Task: estimate the HSE06 result for n-type carriers in cubic NdPdBi (space group F$\bar{4}$3m).
Answer: Seebeck coefficient at 900 K (doping 1e+18 per cm³) 30 μV/K, Seebeck coefficient at 900 K (doping 1e+19 per cm³) -72 μV/K, Seebeck coefficient at 900 K (doping 1e+20 per cm³) -268 μV/K and Seebeck coefficient at 900 K (doping 1e+21 per cm³) -112 μV/K

Q: What does HSE06 with spin–orbit coupling give for electrons in Rb2PbCl6 (space group Fm-3m)?
A: The Seebeck coefficient at 900 K (doping 1e+18 per cm³) is -525 μV/K, the Seebeck coefficient at 900 K (doping 1e+19 per cm³) is -329 μV/K and the Seebeck coefficient at 900 K (doping 1e+20 per cm³) is -150 μV/K.

Q: What does HSE06 with spin–orbit coupling give for n-type carriers in tetragonal Li$_2$B$_4$O$_7$ (space group I4$_1$cd)?
A: The Seebeck coefficient at 900 K (doping 1e+18 per cm³) is -587 μV/K, the Seebeck coefficient at 900 K (doping 1e+19 per cm³) is -390 μV/K, the Seebeck coefficient at 900 K (doping 1e+20 per cm³) is -201 μV/K and the Seebeck coefficient at 900 K (doping 1e+21 per cm³) is -55 μV/K.

Q: What does HSE06 with spin–orbit coupling give for free holes in rhombohedral ZrP$_2$Se$_6$ (space group R3)?
A: The Seebeck coefficient at 900 K (doping 1e+18 per cm³) is 756 μV/K, the Seebeck coefficient at 900 K (doping 1e+19 per cm³) is 558 μV/K, the Seebeck coefficient at 900 K (doping 1e+20 per cm³) is 360 μV/K and the Seebeck coefficient at 900 K (doping 1e+21 per cm³) is 162 μV/K.

Task: estimate the HSE06 with spin–orbit coupling result for free holes in triclinic CaZrGeO$_5$ (space group P$\bar{1}$).
Answer: Seebeck coefficient at 900 K (doping 1e+18 per cm³) 837 μV/K, Seebeck coefficient at 900 K (doping 1e+19 per cm³) 638 μV/K, Seebeck coefficient at 900 K (doping 1e+20 per cm³) 440 μV/K and Seebeck coefficient at 900 K (doping 1e+21 per cm³) 241 μV/K

Q: What does r²SCAN with spin–orbit coupling give for free holes in trigonal Sr$_3$Hf$_2$TiO$_9$ (space group P$\bar{3}$m1)?
A: The Seebeck coefficient at 900 K (doping 1e+18 per cm³) is 844 μV/K, the Seebeck coefficient at 900 K (doping 1e+19 per cm³) is 646 μV/K, the Seebeck coefficient at 900 K (doping 1e+20 per cm³) is 448 μV/K and the Seebeck coefficient at 900 K (doping 1e+21 per cm³) is 250 μV/K.

Task: estimate the HSE06 with spin–orbit coupling result for electrons in BaMgSi (space group P4/nmm).
Answer: Seebeck coefficient at 900 K (doping 1e+18 per cm³) 28 μV/K, Seebeck coefficient at 900 K (doping 1e+19 per cm³) 27 μV/K, Seebeck coefficient at 900 K (doping 1e+20 per cm³) 14 μV/K and Seebeck coefficient at 900 K (doping 1e+21 per cm³) -48 μV/K

Task: estimate the r²SCAN with spin–orbit coupling result for electrons in rock-salt BaO (space group Fm-3m).
Answer: Seebeck coefficient at 900 K (doping 1e+18 per cm³) -658 μV/K, Seebeck coefficient at 900 K (doping 1e+19 per cm³) -460 μV/K, Seebeck coefficient at 900 K (doping 1e+20 per cm³) -266 μV/K and Seebeck coefficient at 900 K (doping 1e+21 per cm³) -100 μV/K

Task: estimate the r²SCAN with spin–orbit coupling result for n-type carriers in cubic LuRh$_3$C (space group Pm$\bar{3}$m) (remark: The undoped crystal's own electrons and holes change the coefficient by 10 μV/K or more up to 10²¹ per cm³ at 300 K, up to 10²¹ at 600 K and up to 10²¹ at 900 K, and the second set's often at heavier doping and lower temperature too. Those values, of which some even have their sign reversed, hang on the overlap, and on giving electrons and holes the same relaxation time. r2SCAN can close a real gap. HSE06 gives these bands no gap).
Answer: Seebeck coefficient at 900 K (doping 1e+18 per cm³) 14 μV/K, Seebeck coefficient at 900 K (doping 1e+19 per cm³) 13 μV/K, Seebeck coefficient at 900 K (doping 1e+20 per cm³) 7 μV/K and Seebeck coefficient at 900 K (doping 1e+21 per cm³) -36 μV/K

Q: What does HSE06 with spin–orbit coupling give for electrons in ReNCl4 (space group I4)?
A: The Seebeck coefficient at 900 K (doping 1e+18 per cm³) is -736 μV/K, the Seebeck coefficient at 900 K (doping 1e+19 per cm³) is -538 μV/K, the Seebeck coefficient at 900 K (doping 1e+20 per cm³) is -341 μV/K and the Seebeck coefficient at 900 K (doping 1e+21 per cm³) is -149 μV/K.

Q: What does HSE06 with spin–orbit coupling give for electrons in Mg3HgS4 (space group P-43m)?
A: The Seebeck coefficient at 900 K (doping 1e+18 per cm³) is -452 μV/K, the Seebeck coefficient at 900 K (doping 1e+19 per cm³) is -259 μV/K and the Seebeck coefficient at 900 K (doping 1e+20 per cm³) is -101 μV/K.

Task: estimate the r²SCAN with spin–orbit coupling result for holes in LiSrBS3 (space group Pnma).
Answer: Seebeck coefficient at 900 K (doping 1e+18 per cm³) 782 μV/K, Seebeck coefficient at 900 K (doping 1e+19 per cm³) 583 μV/K, Seebeck coefficient at 900 K (doping 1e+20 per cm³) 385 μV/K and Seebeck coefficient at 900 K (doping 1e+21 per cm³) 184 μV/K

Task: estimate the r²SCAN with spin–orbit coupling result for electrons in KAlH4P4O14 (space group P-1).
Answer: Seebeck coefficient at 900 K (doping 1e+18 per cm³) -554 μV/K, Seebeck coefficient at 900 K (doping 1e+19 per cm³) -357 μV/K and Seebeck coefficient at 900 K (doping 1e+20 per cm³) -172 μV/K

Task: estimate the HSE06 with spin–orbit coupling result for free holes in monoclinic ThTi$_2$O$_6$ (space group C2/c).
Answer: Seebeck coefficient at 900 K (doping 1e+18 per cm³) 838 μV/K, Seebeck coefficient at 900 K (doping 1e+19 per cm³) 640 μV/K, Seebeck coefficient at 900 K (doping 1e+20 per cm³) 442 μV/K and Seebeck coefficient at 900 K (doping 1e+21 per cm³) 244 μV/K

Q: What does HSE06 with spin–orbit coupling give for free holes in tetragonal BiGaO$_2$S (space group P4mm)?
A: The Seebeck coefficient at 900 K (doping 1e+18 per cm³) is 807 μV/K, the Seebeck coefficient at 900 K (doping 1e+19 per cm³) is 609 μV/K, the Seebeck coefficient at 900 K (doping 1e+20 per cm³) is 413 μV/K and the Seebeck coefficient at 900 K (doping 1e+21 per cm³) is 228 μV/K.

Q: What does HSE06 with spin–orbit coupling give for electrons in CaNbF7 (space group P21/m) (remark: The electrons are so heavy that they may hop rather than move in bands, which the calculation assumes)?
A: The Seebeck coefficient at 900 K (doping 1e+18 per cm³) is -876 μV/K, the Seebeck coefficient at 900 K (doping 1e+19 per cm³) is -678 μV/K, the Seebeck coefficient at 900 K (doping 1e+20 per cm³) is -479 μV/K and the Seebeck coefficient at 900 K (doping 1e+21 per cm³) is -280 μV/K.